DFT results

r2SCAN gives Al1 Co3 Nb20 Pt6 in P2/m a volume per atom of 17 Å^3/atom.
r2SCAN gives C4 N1 Nb1 Ta1 Ti3 in Cm an incompressibility of 292 GPa.
HSE06 predicts that Y2ThSiON4 in I4/mcm has a calculated E_gap of 3.0 eV.
r2SCAN gives Al3 Ga4 Ge3 N13 Zn3 in P63 an elastic modulus of 278 GPa.
r2SCAN+U predicts that Ce1 O6 Pt1 Sr2 in P21/c has a volume per atom of 14 Å^3/atom.
r2SCAN predicts that Ge1 N4 Sn1 Zn2 in Pmn21 has a modulus of rigidity of 85 GPa and an elastic modulus of 217 GPa.
r2SCAN predicts that TiMoAl2Si2 in Pmma has a volume per atom of 15 Å^3/atom.
HSE06 gives In2 Mg9 N8 in C2 a calculated Eg^dir of 1.72 eV.
r2SCAN+rVV10 gives the (1 1 0) facet of Ge2 O1 Se6 Sr2 Zn1 in P-421m a γ_surf of 0.6 J/m2.
r2SCAN gives the (1 0 0) facet of Cu1 S8 V4 in F-43m a workfunction of 5.5 eV.
r2SCAN predicts that the (10-11) facet of N4 Ta9 in R-3m has a workfunction of 4.2 eV.
r2SCAN gives Fe1 Mn1 Nb2 Ru1 Si1 in P21/m a ρ_calc of 8.33 g/cm3, a decomposition energy (negative if stable) of 35 meV atom⁻¹, an energy of cohesion of 5.69 eV per atom and a DOS at EF of 0.63 per eV per atom.